Calculations on rhombohedral LaOF (R-3m) with PET-OMAD-S (machine-learned potential) yield a second-order elastic constant C44 of 62.32 GPa, a Poisson's ratio (Hill) of 0.206, an aggregate compressional wave velocity V_P of 6.094 km/s, a transverse sound velocity v_t of the polycrystalline aggregate of 3.709 km/s and a θ_D from elastic constants of 480.7 K. With PET-OMAD-S (machine-learned potential), we obtain for C2 Hf2 N1 Ti1 (#156) a second-order elastic constant C44 of 189.3 GPa, a Poisson's ratio (Hill) of 0.209, an aggregate compressional wave velocity V_P of 6.565 km/s, a transverse sound velocity v_t of the polycrystalline aggregate of 3.982 km/s and a θ_D from elastic constants of 584.8 K. Calculations on Al5 Ru1 Ti2 (#123) with MACE-MPA-0 (machine-learned potential) yield a second-order elastic constant C44 of 65.38 GPa, a Poisson's ratio (Hill) of 0.323, an aggregate compressional wave velocity V_P of 6.761 km/s, a transverse sound velocity v_t of the polycrystalline aggregate of 3.457 km/s and a θ_D from elastic constants of 463.8 K. Calculations on N3 V1 Zr2 (#164) with MACE-MPA-0 (machine-learned potential) yield a second-order elastic constant C44 of 117.6 GPa, a Poisson's ratio (Hill) of 0.294, an aggregate compressional wave velocity V_P of 7.500 km/s, a transverse sound velocity v_t of the polycrystalline aggregate of 4.054 km/s and a θ_D from elastic constants of 603.4 K.